First-principles data

Calculations on PbCd7Be8Te16 (P-4) with r²SCAN+rVV10 yield a net spin moment of 0.00 μB per atom.

With r²SCAN, we obtain for SiC3 (I-42d) a shear modulus μ of 283 GPa and a Young's modulus E of 647 GPa.